{"formula": "LiInSe", "sg": "P4/mmm, No. 123", "xc": "AM05", "calculated band gap [eV]": 0.00}
{"formula": "ZnCdMg4O6", "sg": "P2/m, No. 10", "xc": "HSE06@PBE", "calculated band gap [eV]": 4.08}
{"formula": "ordered W0.75Mo0.25C", "sg": "Amm2, No. 38", "case": "uniaxial [100] strain of +0.75%", "xc": "PW91", "calculated band gap [eV]": 0.00}
{"formula": "VCa2N3", "sg": "C2/c, No. 15", "xc": "DFT (LDA)", "calculated band gap [eV]": 1.66}
{"formula": "AlTaO4", "sg": "Cmc21", "case": "on the lattice of ScTaO4", "xc": "DFT-PBE", "calculated band gap [eV]": 3.53}
{"formula": "Al2InP3", "sg": "P3m1, No. 156", "xc": "HSE06@PBE", "calculated band gap [eV]": 1.96}
{"formula": "Ga2InYO6", "sg": "R3, No. 146", "xc": "LDA (VWN)", "calculated band gap [eV]": 2.45}
{"formula": "Bi2SeTe2", "case": "two-dimensional structure", "xc": "DFT-PBE", "calculated band gap [eV]": 1.01}